When a sheet of tantalum molybdenum sulfide TaMoS4 is calculated with DFT (r2SCAN), the N(E) within ~0.2 eV of EF is 0.393 states/eV per atom.

When Pd2Pt2GeSi (space group P-6m2) is calculated with PET-OMat-S (machine-learned potential), the stiffness matrix element C11 is 146.0 GPa, the stiffness matrix element C12 is 277.1 GPa, the stiffness matrix element C13 is 146.0 GPa, the stiffness matrix element C33 is 191.0 GPa and the stiffness matrix element C44 is 30.63 GPa.